{"formula": "ScVSi2", "sg": "Pmn21", "xc": "PET-OMAD-S (machine-learned potential)", "remark": "without LO-TO splitting", "highest Γ-point phonon frequency [cm-1]": 437}